Simulation summary

compound	symmetry	theory	remark	result
VGeSi	P3₂12	DFT-r2SCAN	the magnetic order is undecided	largest atomic moment 0.29 μB; magnetisation 0.08 T; size of the spin polarisation at Fermi level 25 %; lead of parallel spins over the best other order 3 meV per magnetic atom
Cs2Ni3PdTe4	C222	DFT-r2SCAN	the magnetic order is undecided	largest atomic moment 0.87 μB; magnetisation 0.13 T; size of the spin polarisation at Fermi level 2 %; lead of parallel spins over the best other order 0.0 meV per magnetic atom
CaSc₂O	P4/nmm	DFT-r2SCAN	-	largest atomic moment 0.64 μB; magnetisation 0.00 T; size of the spin polarisation at Fermi level 0.00 %; lead of parallel spins over the best other order -26.5 meV per magnetic atom
GdGe₃₉AsSe₃₂S₇	P1	DFT-r2SCAN	the magnetic order is undecided	largest atomic moment 7.00 μB; magnetisation 0.04 T; lead of parallel spins over the best other order 0.0 meV per magnetic atom
Zr7MnPt8Sn8	F-43m	DFT-r2SCAN	-	largest atomic moment 4.18 μB; magnetisation 0.07 T; size of the spin polarisation at Fermi level 80 %; lead of parallel spins over the best other order 30 meV per magnetic atom
Ba₄ZnO	Cmcm	DFT-r2SCAN	-	largest atomic moment 0.23 μB; magnetisation 0.00 T; size of the spin polarisation at Fermi level 0.00 %; lead of parallel spins over the best other order -29 meV per magnetic atom
LiHg₃₀CmSe₈S₂₄	Cm	r²SCAN+rVV10	the magnetic order is undecided	largest atomic moment 6.65 μB; magnetisation 0.05 T; lead of parallel spins over the best other order 0.0 meV per magnetic atom
SrV₄O₉	P4/n	r²SCAN+U	the magnetic order is undecided	largest atomic moment 0.70 μB; magnetisation 0.00 T; lead of parallel spins over the best other order -3 meV per magnetic atom